DFT results

r2SCAN meta-GGA predicts that luzonite Ga3AlAs4 (space group P-43m) has a binding energy of a hydrogen-like donor of 6.9 meV, an orbital radius of a hydrogen-like donor of 82.8 Å and a static permittivity that screens a point charge of 12.6.
DD-RSH-CAM with spin-orbit coupling predicts that Rb2GeTe3O12 (space group R-3m) has a calculated band gap of 4.44 eV.
band alignment in G0W0 (on r2SCAN's bands) predicts that the Ge2S6Si (011) surface (space group No. 72) has an ionisation energy by G0W0 of 7.52 eV, an electron affinity by G0W0 of 4.24 eV, a barrier for holes from rutile TiO2 by G0W0 of -0.66 eV, a limiting barrier from rutile TiO2 by G0W0 of -0.66 eV and a barrier for electrons from rutile TiO2 by G0W0 at the most stable face of 0.55 eV.
r2SCAN meta-GGA predicts that the Ge11HfN16 (010) surface (space group No. 6) has a surface energy of 2.23 J/m2.